{"formula": "trigonal HfZr₂CN₂", "sg": "No. 156", "xc": "PBEsol", "density of states within about 0.4 eV of the Fermi level [states/eV per atom]": 0.291}
{"formula": "YGaPb", "sg": "P-62m", "case": "(10-10) surface, 6.6 Å film", "xc": "PBEsol", "work function [eV]": 3.59}